{"formula": "free-standing ZrO2 slab (parent phase: polar orthorhombic Pca21, orientation: (111), cation layers: 6)", "case": "polar axis c, with 1 × (OH⁻ added on the positive face and H⁺ added on the negative face), doped with 1 Ti for Zr per 46 Å² cell, dopants in the outermost cation layer at the polarization's positive face", "xc": "one-shot HSE06 on r2SCAN+rVV10 orbitals and geometries", "remark": "the same calculation in r2SCAN+rVV10 missed its lab check", "energy of Ti segregation from the film's central layers (negative if exothermic) [eV per Ti]": -0.371}
{"formula": "free-standing Hf0.5Zr0.5O2 slab (parent phase: antipolar orthorhombic Pbca, orientation: (001), cation layers: 6)", "case": "indexed on a 10.0 × 5.2 × 5.1 Å cell, Hf and Zr in alternate planes, bare, doped with 1 Ti for Hf per 53 Å² cell, dopants in the outermost cation layer", "xc": "one-shot HSE06 on r2SCAN+rVV10 orbitals and geometries", "remark": "the same calculation in r2SCAN+rVV10 missed its lab check", "energy of Ti segregation from the film's central layers (negative if exothermic) [eV per Ti]": -1.145}